[ωB97M-V//r2SCAN+rVV10] Mo(CO)₆ adsorbed on H-terminated Ge(100)-(2×1) with one H per dimer atom, coverage 0.78 per nm², intact (remark: not checked against measurements): E_ad (negative values indicate attraction to the surface) = -0.53 eV
[optB88-vdW//rev-vdW-DF2] CH₃Cl on δ-Ni₂Si(100), Ni-terminated, in the b < a < c axis setting (remark: the same calculation in rev-vdW-DF2 missed its lab check): adsorption energy, with more negative values meaning stronger binding = -0.80 eV, formation energy relative to CH₄(g), HCl(g) and H₂(g) = 0.03 eV